Within DFT (PBEsol), CsRbInGaO4 (I-4, no. 82) is found to have an elastic constant C33 of 52.65 GPa, an elastic constant C44 of 23.74 GPa, a highest zone-centre vibration of the computed cell of 707.9 cm⁻¹, an energy of mixing from CsRbGa2O4 and CsRbIn2O4 in the I-4 structure of 5.167 meV/atom, a Poisson's ratio (Hill average) of 0.346 and a longitudinal speed of sound in a polycrystal of 3.943 km/s. KH4WNS4 (I-4) was studied in optPBE-vdW, where its elastic constant C33 equals 27.03 GPa, its elastic constant C44 equals 2.60 GPa and its Poisson's ratio (Hill average) equals 0.378. PtAg8 (I4/mmm) was studied in DFT (PBEsol), where its elastic constant C33 equals 163.0 GPa, its elastic constant C44 equals 62.65 GPa, its Poisson's ratio (Hill average) equals 0.359, its longitudinal speed of sound in a polycrystal equals 3.977 km/s, its transverse speed of sound in a polycrystal equals 1.866 km/s and its elastic Debye temperature equals 246.2 K. Y2VAsO8 (I-4m2, no. 119) was studied in DFT (PBEsol), where its elastic constant C33 equals 320.3 GPa, its elastic constant C44 equals 53.69 GPa, its Poisson's ratio (Hill average) equals 0.326, its longitudinal speed of sound in a polycrystal equals 6.755 km/s, its transverse speed of sound in a polycrystal equals 3.433 km/s and its elastic Debye temperature equals 486.1 K. Within r2SCAN meta-GGA, hexagonal La2O3 is found to have an elastic constant C33 of 134.4 GPa, an elastic constant C44 of 64.08 GPa, a Poisson's ratio (Hill average) of 0.346, a longitudinal speed of sound in a polycrystal of 5.197 km/s, a transverse speed of sound in a polycrystal of 2.522 km/s and an elastic Debye temperature of 332.2 K. In experiments on it, the Debye temperature is 433 K. Ti2Nb3Fe (R-3m, no. 166) was studied in DFT (PBEsol), where its elastic constant C33 equals 235.7 GPa, its elastic constant C44 equals 63.96 GPa, its highest zone-centre vibration of the computed cell equals 343.3 cm⁻¹, its Poisson's ratio (Hill average) equals 0.350, its longitudinal speed of sound in a polycrystal equals 5.802 km/s and its transverse speed of sound in a polycrystal equals 2.786 km/s. Within DFT (PBEsol), TiMoC (P31m, no. 157) is found to have an elastic constant C33 of 421.9 GPa, an elastic constant C44 of 128.0 GPa, a Poisson's ratio (Hill average) of 0.284, a longitudinal speed of sound in a polycrystal of 7.807 km/s, a transverse speed of sound in a polycrystal of 4.286 km/s and an elastic Debye temperature of 616.7 K. Within DFT (PBEsol), Rb4BeP2 (R-3m, no. 166) is found to have an elastic constant C33 of 41.47 GPa, an elastic constant C44 of 4.70 GPa, a Poisson's ratio (Hill average) of 0.300, a longitudinal speed of sound in a polycrystal of 3.122 km/s, a transverse speed of sound in a polycrystal of 1.670 km/s and an elastic Debye temperature of 169.9 K. Within HSE06 hybrid DFT, Ni2CuIn (P4/mmm, no. 123) is found to have an elastic constant C33 of 193.2 GPa, an elastic constant C44 of 95.06 GPa, a Poisson's ratio (Hill average) of 0.311, a longitudinal speed of sound in a polycrystal of 4.954 km/s, a transverse speed of sound in a polycrystal of 2.595 km/s and an elastic Debye temperature of 366.9 K. Within DFT (PBEsol), La3In2Si (P-3m1, no. 164) is found to have an elastic constant C33 of 103.9 GPa, an elastic constant C44 of 21.48 GPa, a Drude plasma energy (mean over directions) of 2.939 eV, a Drude plasma energy (in the basal plane) of 2.800 eV, a Drude plasma energy (along c) of 3.200 eV and a resistivity times mean free path, ρλ (mean over directions) of 27.87 10⁻¹⁶ Ω m². RbCa2O6At (R-3) was studied in DFT (PBEsol), where its elastic constant C33 equals 118.6 GPa, its elastic constant C44 equals 31.05 GPa, its Poisson's ratio (Hill average) equals 0.276, its longitudinal speed of sound in a polycrystal equals 4.705 km/s, its transverse speed of sound in a polycrystal equals 2.616 km/s and its elastic Debye temperature equals 339.7 K. Within r2SCAN meta-GGA, Be5Ti (P6/mmm) is found to have an elastic constant C33 of 307.7 GPa, an elastic constant C44 of 175.1 GPa, a Poisson's ratio (Hill average) of 0.103, a longitudinal speed of sound in a polycrystal of 10.77 km/s, a transverse speed of sound in a polycrystal of 7.165 km/s and an elastic Debye temperature of 1105 K.